First-principles data

Crystal & Symmetry & Functional & Polycrystalline shear wave velocity [km/s] & Debye temperature Θ$_{D}$ from the average sound velocity [K] \\
\hline
AgHg$_{2}$InSe$_{2}$S$_{2}$ & Cm, no. 8 & DFT-PBEsol & 1.432 & 161.9 \\
Ca$_{4}$P$_{2}$IBr & P2/m, no. 10 & DFT-PBEsol & 2.660 & 290.9 \\
Ca$_{3}$Fe$_{2}$CuO$_{6}$ & C2/m, no. 12 & PET-OMat-S (machine-learned potential) & 3.408 & 487.3 \\
IrCuAl$_{2}$ & P4/mmm, no. 123 & DFT (LDA) & 2.908 & 413.4 \\